Calculated properties

Calculations on zinc blende GaN with Ca on 12.5% of the cation sites and Ti on 12.5% of the cation sites (stress-free, one quasi-random Ga36Ca6Ti6N48 cell) with r2SCAN+rVV10 yield a mean Bader charge of Ga of 1.63 e, a mean Bader charge of Ti of 2.01 e, a mean Bader charge of Ca of 1.44 e and a mean Bader charge of N of -1.65 e.

Calculations on layered hexagonal (held flat) GaN with Nd on 4.17% of the cation sites (stress-free, one quasi-random Ga46Nd2N48 cell) with r2SCAN+rVV10 yield a mean Bader charge of Ga of 1.69 e, a mean Bader charge of Nd of 1.88 e and a mean Bader charge of N of -1.70 e.

With r2SCAN+rVV10, we obtain for vacancy-compensated Ge-doped rocksalt GaN (Ge on 6.25% and vacancies on 2.08% of all cation sites) (σ = 0, single SQS configuration, Ga$_{44}$Ge$_3$N$_{48}$) a mean Bader charge of Ga of 1.76 e, a mean Bader charge of Ge of 2.14 e and a mean Bader charge of N of -1.75 e.

With r2SCAN+rVV10, we obtain for B-substituted wurtzite GaN (16.7% cation-site substitution) ((0001) film, ε$_{xx}$ = ε$_{yy}$ = -2%, single SQS cell (Ga$_{40}$B$_8$N$_{48}$)) a mean Bader charge of Ga of 1.67 e, a mean Bader charge of B of 2.24 e and a mean Bader charge of N of -1.76 e.

With r2SCAN+rVV10, we obtain for wurtzite GaN with Mg on 8.33% of the cation sites and Si on 8.33% of the cation sites ((0001) film at -2% biaxial strain, one quasi-random Ga40Mg4Si4N48 cell) a mean Bader charge of Ga of 1.67 e, a mean Bader charge of Mg of 1.69 e, a mean Bader charge of Si of 3.15 e and a mean Bader charge of N of -1.80 e.

Calculations on wurtzite GaN with Zn on 18.8% of the cation sites and compensating vacancies on 6.25% of the N sites (σ = 0, single SQS configuration, Ga$_{39}$Zn$_9$N$_{45}$) with r2SCAN+rVV10 yield a mean Bader charge of Ga of 1.65 e, a mean Bader charge of Zn of 1.05 e and a mean Bader charge of N of -1.64 e.

With r2SCAN+rVV10, we obtain for wurtzite GaN with 8.33% Zn and 8.33% Ti on the cation sublattice ((0001) film, ε$_{xx}$ = ε$_{yy}$ = 0%, single SQS cell (Ga$_{40}$Zn$_4$Ti$_4$N$_{48}$)) a mean Bader charge of Ga of 1.67 e, a mean Bader charge of Zn of 1.12 e, a mean Bader charge of Ti of 2.04 e and a mean Bader charge of N of -1.65 e.

Calculations on planar-constrained hexagonal h-GaN with 12.5% of the cations replaced by Zn and 12.5% by Si (σ = 0, single SQS configuration, Ga$_{36}$Zn$_6$Si$_6$N$_{48}$) with r2SCAN+rVV10 yield a mean Bader charge of Ga of 1.70 e, a mean Bader charge of Si of 3.12 e, a mean Bader charge of Zn of 1.15 e and a mean Bader charge of N of -1.81 e.

With r2SCAN+rVV10, we obtain for layered hexagonal (held flat) Ga0.75Sc0.25N with Gd on 12.5% of the cation sites (stress-free, one quasi-random Ga30Sc12Gd6N48 cell) a mean Bader charge of Ga of 1.64 e, a mean Bader charge of Gd of 1.88 e, a mean Bader charge of Sc of 1.90 e and a mean Bader charge of N of -1.74 e.

Calculations on Gd-substituted wurtzite GaN (8.33% cation-site substitution) ((0001) film, ε$_{xx}$ = ε$_{yy}$ = +3%, single SQS cell (Ga$_{44}$Gd$_4$N$_{48}$)) with r2SCAN+rVV10 yield a mean Bader charge of Ga of 1.64 e, a mean Bader charge of Gd of 1.93 e and a mean Bader charge of N of -1.66 e.

With r2SCAN+rVV10, we obtain for Y-substituted GaN in the zinc blende structure, with an Y cation site fraction of 50% (σ = 0, single SQS configuration, Ga$_{24}$Y$_{24}$N$_{48}$) a mean Bader charge of Ga of 1.57 e, a mean Bader charge of Y of 1.95 e and a mean Bader charge of N of -1.76 e.

With r2SCAN+rVV10, we obtain for Al-substituted Ga$_{0.75}$Sc$_{0.25}$N in the zinc blende structure, with an Al cation site fraction of 8.33% (σ = 0, single SQS configuration, Ga$_{32}$Sc$_{12}$Al$_4$N$_{48}$) a mean Bader charge of Ga of 1.63 e, a mean Bader charge of Sc of 1.88 e, a mean Bader charge of Al of 2.49 e and a mean Bader charge of N of -1.76 e.